Simulation summary

When SmInS3 in Pmc2_1 is calculated with DD-r2SCANH (remark: 4f levels left out), the calculated band-gap energy is 2.54 eV.
We ran r2SCAN on Fe2Ni8Ge in C2/m and found that its largest site-resolved magnetic moment is 3.08 μB, its saturation magnetisation μ_0M_s is 1.01 T, its absolute spin polarisation at the Fermi level is 49 % and its E(lowest non-FM order) − E(FM) is 10 meV per magnetic atom.
We ran r2SCAN+D4 on SiS2 in P21/c and found that its net spin moment is 0.00 μ_B/atom.
When YZnSn in P6_3/mmc is calculated with r2SCAN, the mass per unit volume is 6.53 g/cm^3, the signed distance to the hull of all other phases (positive above) is -63 meV atom⁻¹, the atomisation energy per atom is 3.64 eV/atom and the N(E_F) is 0.15 per eV per atom.
We ran r2SCAN+rVV10 on Ba2Pd2Sn in Immm and found that its average volume per atom is 27.5 A^3/atom.
When Ca2Cu3Ga6 in R-3c is calculated with r2SCAN-L, the formation energy per atom is -0.33 eV/atom.
We ran HSE06 on SrAg3F6 in P2_1/c and found that its calculated smallest valence-to-conduction band separation at the same k-point is 1.66 eV.
We ran r2SCAN on the (102) surface of ThMo2Si2C in P4/mmm and found that its surface energy is 1.99 J m⁻².
We ran TASK on monoclinic Li2TiO3 and found that its calculated band-gap energy is 4.00 eV.
We ran r2SCAN on Sc2ZrAg in Fm-3m and found that its mass per unit volume is 5.55 g/cm^3, its signed distance to the hull of all other phases (positive above) is 205 meV atom⁻¹ and its N(E_F) is 0.52 per eV per atom.
When zinc-blende CdSe in F-43m (gap: G0W0, wavelength: 589, thickness: 50) is calculated with an independent-particle absorption spectrum (r2SCAN, shifted to G0W0's gap), the calculated offset of the absorption edge above E_g is 0.02 eV, the index of refraction at 589 nm is 2.68 and the birefringence (λ = 589 nm) is 0.000. As measured, CdSe (P63mc) has a size of the birefringence of 0.0195 (single crystal, at 2600 nm). As measured, CdSe (wurtzite, P63mc) has a refractive index of 2.55 (at 860 nm).
When antiperovskite Fe3RhN is calculated with r2SCAN, the formation energy per atom is -0.14 eV/atom.
We ran rev-vdW-DF2 on Sb4AsTe7 in P-3m1 and found that its average volume per atom is 31.5 A^3/atom.
When Ni4TiGeO8 in F-43m is calculated with r2SCAN+U, the MFP above which phonons contribute half of κ_L at 300 K from the Boltzmann transport equation with r²SCAN+U is 131.2 nm and the 4-phonon to total scattering rate ratio τ_4ph⁻¹/τ_tot⁻¹ for heat-carrying modes (phonon BTE, r2SCAN+U, 300 K) is 3.0 %.
When LaSnO in R-3m is calculated with HSE06, the average volume per atom is 23.4 A^3/atom.
We ran r2SCAN on Mg4VO5 in I4/m and found that its mass per unit volume is 4.01 g/cm^3, its signed distance to the hull of all other phases (positive above) is 24 meV atom⁻¹ and its atomisation energy per atom is 5.38 eV/atom.
We ran r2SCAN on Ba2Ga3Sn in Fmmm and found that its average volume per atom is 30.4 A^3/atom.
We ran r2SCAN+U on CaLaCrTiO6 in P2_1 and found that its minimum optical vibrational frequency is 92 1/cm.
When Bi2Ge3O9 in P6_3/m (temperature: 300, mass of: Ge, mass: 28.1) is calculated with Boltzmann equation in r2SCAN, with Ge's mass set to 28.1, the average lattice thermal conductivity at 300 K (BTE, r2SCAN) with the atomic mass of one element changed is 1.08 W/m-K, the lattice thermal conductivity along the most conductive direction at 300 K (BTE, r2SCAN, atomic mass of one element changed) is 1.08 W/m-K, the minimum over directions of the lattice thermal conductivity κ_l at 300 K from r2SCAN Boltzmann transport with mass substitution on one element is 1.07 W/m-K, the r2SCAN-BTE phonon thermal conductivity anisotropy factor (highest/lowest direction) at 300 K after changing the atomic mass of one element is 1.00, the r2SCAN BTE isotope-pure κ_ph at T = 300 K, averaged over directions, with one element assigned a different mass is 1.08 W/m-K and the average phonon linewidth-to-frequency ratio at 300 K from the r2SCAN Boltzmann transport equation with the mass of one element modified is 6.26 %.
When Sr5Sn3 in I4/mcm is calculated with PBEsol, the formation energy per atom is -0.67 eV/atom.
When Y5Pt2O12 in C2/m is calculated with HSE06, the calculated band-gap energy is 0.00 eV.
When Cu2In3 in P-3m1 is calculated with G0W0 from r2SCAN, the G0W0 electron lifetime at 2 eV is 13.8 fs, the G0W0 electron inelastic mean free path at 2 eV is 17.5 nm, the G0W0 electron inelastic mean free path at 5 eV is 4.0 nm, the hot-hole lifetime at 2 eV (G0W0) is 15.3 fs and the G0W0 hole inelastic mean free path at 2 eV is 13.5 nm.
We ran r2SCAN+rVV10 on CuHg2AlTe4 in I-42m and found that its average volume per atom is 30.6 A^3/atom.
When the (21-31) surface of Ca4PdO6 in R-3c is calculated with r2SCAN, the surface energy is 1.30 J m⁻².